Calculations on Ce on Zr's site in HfZrO4 (Cmmm) with HSE06 (remark: less sure for a partly filled d or f shell; the host's gap may be too narrow; not checked against measurements) yield a transition level above valence band (0/-1) of 3.40 eV and a transition level below conduction band (0/-1) of 1.96 eV. Calculations on Pt on Al's site in InAl3As4 (P-43m) (an ordered alloy) with HSE06 (remark: spin-orbit coupling matters here, and is left out; less sure for a partly filled d or f shell) yield a transition level above valence band (+1/0) of 0.47 eV, a transition level below conduction band (+1/0) of 1.68 eV, a transition level above valence band (0/-1) of 0.96 eV, a transition level below conduction band (0/-1) of 1.19 eV, a transition level above valence band (-1/-2) of 1.73 eV and a transition level below conduction band (-1/-2) of 0.42 eV. Calculations on La on the Al site neighboring Zr on the Al site in α-Al₂O₃ (lowest-energy configuration for each charge state) with DD-r2SCAN (remark: its two charges lie on unlike sites or axes; not checked against measurements) yield a transition level above valence band (0/-1) of 8.24 eV, a pressure coefficient of the transition level's height above the valence band (0/-1) of 20 meV/GPa and a pressure coefficient of the transition level's depth below the conduction band (0/-1) of 31 meV/GPa.